Calculated properties

When neutral interstitial B in WMoSi4 (Pmmn, orthorhombic) (24-atom supercell, referenced to the pure elements) is calculated with LDA (remark: doubtful: it includes the strain energy of another functional's geometry), the formation energy is 2.7 eV. When a neutral vacancy on the O sublattice (site 1 of 2) in niobium(IV) oxide (I41/a, tetragonal) (Nb-rich limit, 24-atom supercell) is calculated with WC (remark: doubtful: it includes the strain energy of another functional's geometry), the formation energy is 1.9 eV. When a neutral Nb antisite on the Fe site in ZrNbFe4 (F-43m, cubic) (24-atom supercell, referenced to the pure elements) is calculated with PET-OMat-S (machine-learned potential), the formation energy is 1.0 eV. When a neutral S antisite on the Cu site in copper thiogallate (P4/mmm, tetragonal) (32-atom supercell, referenced to the pure elements) is calculated with PBEsol+D3(BJ) (remark: doubtful: it includes the strain energy of another functional's geometry), the formation energy is 0.8 eV. We ran PBE on a neutral vacancy on the Sc sublattice in InScO3 (R32, rhombohedral) (40-atom supercell, referenced to the pure elements) and found that its formation energy is 13.1 eV. We ran PBE on a neutral B-on-Cu antisite in CuBS2 (I-42d) (32-atom cell, from the pure elements) (remark: doubtful: it includes the strain energy of another functional's geometry) and found that its formation energy is 3.9 eV. When neutral interstitial H in ScAlCO (P63mc, hexagonal) (32-atom supercell, referenced to the pure elements) is calculated with RPBE (remark: doubtful: it includes the strain energy of another functional's geometry), the formation energy is 1.2 eV. When a neutral vacancy on the N sublattice (next to 3 Ge) in Ge5SiN8 (I-4, tetragonal) (28-atom supercell, referenced to the pure elements) is calculated with r2SCAN, the formation energy is 2.8 eV. When a neutral In antisite on the Ga site in In2GaAlN4 (P3m1, trigonal) (32-atom supercell, referenced to the pure elements) is calculated with LDA (remark: doubtful: it includes the strain energy of another functional's geometry), the formation energy is 0.8 eV. We ran MACE-MPA-0 (machine-learned potential) on a neutral Zr antisite on the Hf site in HfZrMo4 (F-43m, cubic) (24-atom supercell, referenced to the pure elements) and found that its formation energy is 0.1 eV. We ran PBE on a neutral vacancy on the O sublattice (site 2 of 3) in Mg4ZnO5 (R-3m, rhombohedral) (40-atom supercell, referenced to the pure elements) and found that its formation energy is 6.6 eV. When a neutral Se antisite on the Te site (site 1 of 2) in Zn5SSe2Te2 (Cm, monoclinic) (30-atom supercell, referenced to the pure elements) is calculated with r2SCAN+D3(BJ)-ATM (remark: doubtful: it includes the strain energy of another functional's geometry), the formation energy is -0.8 eV.